Calculated properties

rev-vdW-DF2 predicts that the dissociation of adsorbed SiH2I2 into adsorbed SiHI2 and H on O-covered, Si-terminated tetragonal MoSi2(112) (12.1 O nm⁻²) (surface cell area 1.24 nm²) (remark: the layer has a lower arrangement that the search missed; the surface itself rearranges; may include a further rebuilding of the surface) has a Si-H bond length in the transition state (breaking bond) of 1.93 Å, an abs(ν_imag) at the TS, rigid slab of 359 cm-1, a q_Bader(ads) at the TS of -0.30 e and a ZPVE correction to the forward barrier height of -0.11 eV.